Simulation summary

At the optB88-vdW//r2SCAN+rVV10 level, the reaction O-H* + Mo(NtBu)2(NMe2)2 → O-Mo(NtBu)2(NMe2)* + HNMe2 (Mo(NtBu)2(NMe2)2 = bis(tert-butylimido)bis(dimethylamido)molybdenum) on amorphous Ta$_2$O$_5$ with 4.7 OH per 100 Å² of surface (1.27 nm² cell) (remark: not checked against measurements; one patch of a glass that a learned potential made; the slab has a lower form) shows a ΔE, separated reactants → adsorbed products of -2.48 eV, a reaction energy between isolated reactants and isolated products of -1.45 eV and a gaseous product desorption energy of 1.03 eV. According to rev-vdW-DF2, the elementary step *ZnF + *H → *Zn + *HF over Rh(111) (remark: this method puts whole depositions too far uphill) has a ΔE of reaction with adsorbates at infinite separation of 0.79 eV. According to HISS, a V_O complex with 2 N replacing 2 neighboring O, near the a-Al$_2$O$_3$/a-InGaZnO$_4$ interface (5.1 Å into the amorphous Al2O3 from interface 1) (remark: one site in one model; a nearby site is lower; a lower state of another sort isn't counted; a lower structure may be missing; includes a wider rearrangement of the stack; not checked against measurements) has a passivation energy E$_{pass}$ with N$_2$ and O$_2$ molecules as atom reservoirs, negative for exothermic, at mid-gap E$_F$ of amorphous InGaZnO$_4$ of 8.13 eV. At the transition-state theory on rev-vdW-DF2//r2SCAN+rVV10 level, the reaction HfI4 → HfI3* + I* at a full inhibitor layer of acetylacetone (enol) (bound by Hacac → C5H7O2* + ½ H2; 2.5 per nm²) on clean (0001) surface of ruthenium (1.57 nm² cell, gas at 10 Pa) (remark: not checked against measurements; from a constrained structure, not a true saddle; other bonds change too; the inhibitors move aside, over an unknown barrier; with estimated vibrations) shows a log10 of the backward rate constant (s⁻¹) at 250 °C of 12.0. According to r2SCAN + Boltzmann transport with a constant mean free path, cubic Nb$_3$Al$_2$N [P4$_1$32, cubic] (r2SCAN structure) (remark: not checked against measurements) has a three-axis-averaged transverse orbital Δρ/ρ(0) at Bℓ = 100 T nm (ℓ the mean free path) of 6.4 %, a three-axis-averaged transverse orbital Δρ/ρ(0) at Bℓ = 1000 T nm (ℓ the mean free path) of 150 %, a three-axis-averaged longitudinal orbital magnetoresistance at Bλ = 100 T·nm of 3.1 % and a three-axis-averaged longitudinal orbital magnetoresistance at Bλ = 1000 T·nm of 38 %. At the rev-vdW-DF2//r2SCAN+rVV10 level, the reaction N-H* + IMe → N* and (IMe·H)* (IMe = 1,3-dimethylimidazol-2-ylidene) on amorphous Si$_3$N$_4$ surface with 4.3 NH$_2$ nm⁻² and 4.3 NH nm⁻² (1.16 nm² cell) (remark: not checked against measurements; its edge-sharing tetrahedra may be unusually reactive; one patch of a glass that a learned potential made; the slab has a lower form) shows a ΔE, separated reactants → adsorbed products of -0.55 eV. At the transition-state theory on CCSD(T)//ωB97M-V level, the gas-phase reaction TiCl3(StBu) → TiCl3(SH) + Me2C=CH2 (remark: not checked against measurements; a lower saddle may have been missed) shows a log10[k∞(200 °C)/s⁻¹] of -3.4, a log10[k∞(300 °C)/s⁻¹] of -0.4 and a log10[k∞(400 °C)/s⁻¹] of 1.7. According to binary-encounter-Bethe (BEB) theory on Hartree-Fock orbitals with an ωB97M-V threshold, gaseous Hf(OiPr) (name: isopropoxohafnium) (remark: not checked against measurements; its ionization threshold is unsure; Hartree-Fock's electronic state may differ from DFT's) has a total electron-impact ionization cross section at the peak of 15.2 Å² and an incident electron energy at maximum ionization cross section of 66 eV. According to r2SCAN+rVV10, an isolated slab with 8 metal-atom layers built from bulk ferroelectric Pca21 Hf$_{0.5}$Zr$_{0.5}$O$_2$ in the (101) orientation (polar axis c, Hf and Zr in alternate planes, at +3% biaxial strain, with 1 × (OH⁻ added on the positive face and H⁺ added on the negative face) per 39 Å² cell) (remark: not checked against measurements) has a ⟨M–O⟩ bond length of 2-coordinated O at the negative polar (P⁻) termination of 1.98 Å, a mean Bader charge q$_B$ of oxygen with 2 cation neighbours at the negatively polarised face of -1.24 e, a ⟨M–O⟩ bond length of 3-coordinated O at the negative polar (P⁻) termination of 2.18 Å, a mean Bader charge q$_B$ of oxygen with 3 cation neighbours at the negatively polarised face of -1.32 e, a mean metal–OH distance for OH bonded to 2 metal atoms at the negative polar face of 2.26 Å and an average Bader charge q$_B$ of OH bridging 2 cations on the negatively polarised face of -0.72 e. According to ωB97M-V//PBE0-D3(BJ), the gas-phase reaction Ta(nPr)Cl4 → TaHCl4 + propene (remark: not checked against measurements) has a molar enthalpy of reaction, Δ_rH_m, at 298 K of 110.9 kJ/mol, a reaction free energy at 298 K and 1 bar of 60 kJ/mol, a reaction free energy at 500 K and 1 bar of 23 kJ/mol and a reaction free energy at 700 K and 1 bar of -14 kJ/mol. According to HSE06+rVV10 on r2SCAN+rVV10 geometries, free-standing pristine monolayer 1H-MoSe2 has a vacuum-referenced HOMO energy of -5.81 eV and a LUMO energy relative to the vacuum level of -3.87 eV. At the r2SCAN meta-GGA level, a Ga atom (bonded to 5 O; to 4 O without the defect; 3.27 Å from the defect) at an O vacancy (charge +2; the missing O was bonded to 3 Ga; nearest metals Ga at 1.8 Å, Ga at 2.1 Å, Ga at 2.3 Å, In at 2.8 Å and Ga at 3.3 Å) in a-In–Ga–Zn–O with cation ratio In:Ga:Zn = 1:4:1 (remark: not checked against measurements; a learned potential made the glass; includes a lasting rearrangement of the glass; without the cell's charged background, about 0.2 eV higher per unit of positive charge; with the core hole its sign may differ) shows an initial-state gallium 1s core-electron binding energy minus its mean value in the film without defects of -0.35 eV and an initial-state Ga 1s core-level binding energy shift relative to the same atom in the defect-free structure of 0.04 eV. According to rev-vdW-DF2, Ga_Sn defect in a free-standing 1T-SnS$_2$ monolayer has a ground-state charge for electron chemical potential at midgap of -1 e. At the r2SCAN meta-GGA level, an In atom (bonded to 5 O; to 6 O without the defect; 2.69 Å from the defect) at an O vacancy (charge +2; the missing O was bonded to 2 In and 2 Ga; nearest metals Ga at 2.2 Å, In at 2.6 Å, In at 2.7 Å, Ga at 2.7 Å and Ga at 3.4 Å) in amorphous In-Ga mixed oxide with a molar In-to-Ga ratio of 2:1 (remark: not checked against measurements; a learned potential made the glass; without the cell's charged background, about 0.2 eV higher per unit of positive charge; with the core hole its sign may differ) shows an initial-state indium 1s core-electron binding energy minus its mean value in the film without defects of -0.04 eV and an initial-state In 1s core-level binding energy shift relative to the same atom in the defect-free structure of 0.25 eV. According to r2SCAN meta-GGA, a C–Na defect pair (C$_{Si}$–Na$_{i}$) in low quartz (silica) (charge +1) has a Bader atomic charge at a single O site (distance to defect centre: 2.9 Å) of -1.64 e, a Bader atomic charge at a single O site (distance to defect centre: 3.0 Å) of -1.64 e, a Bader atomic charge at a single O site (distance to defect centre: 3.3 Å) of -1.64 e, a Bader atomic charge at a single Si site (distance to defect centre: 3.4 Å) of 3.26 e, a Bader atomic charge at a single O site (distance to defect centre: 3.5 Å) of -1.64 e and a Bader atomic charge at a single Si site (distance to defect centre: 3.7 Å) of 3.26 e. According to r2SCAN meta-GGA, amorphous MgSiO$_3$ with one added Ru atom (Fermi level at mid-gap) (remark: not checked against measurements; a learned potential made the glass) has a charge state with the lowest formation energy of 1 e.